C20H8F10O4 (P-1, triclinic) | r²SCAN+rVV10 shifted to the HSE06 gap | direct absorption onset at α = 1 μm⁻¹: 3.44 eV | calculated absorption threshold measured from the band-gap energy: 0.19 eV | direct absorption onset at α = 10 μm⁻¹: 3.44 eV | direct optical absorption coefficient α at λ = 589 nm: 0.00 per μm | limiting efficiency of a 0.5-micrometre-thick solar cell based on the direct absorption spectrum: 1.4 %